First-principles data

With DFT (r2SCAN), we obtain for BaRhBiO6 [P312] a net magnetic moment of 0.2 μB/atom.